Computed values

- Zn₁₁ZrMg [C2/m, #12]: r²SCAN avg. Bader vol. (Mg) 5.4 Å^3, avg. Bader vol. (Zr) 17.3 Å^3, avg. Bader vol. (Zn) 15.8 Å^3
- VBSe₃ [R3̄, #148]: r2SCAN+rVV10 avg. Bader vol. (V) 10.2 Å^3, avg. Bader vol. (B) 6.3 Å^3, avg. Bader vol. (Se) 25.7 Å^3
- Hf₂V₂O₁₂S [Cc, #9]: r²SCAN avg. Bader vol. (Hf) 10.2 Å^3, avg. Bader vol. (V) 7.7 Å^3, avg. Bader vol. (S) 3.5 Å^3, avg. Bader vol. (O) 17.5 Å^3
- NbHfTe₄ [C2/m, #12]: r2SCAN+rVV10 avg. Bader vol. (Hf) 14.6 Å^3, avg. Bader vol. (Nb) 15.9 Å^3, avg. Bader vol. (Te) 35.5 Å^3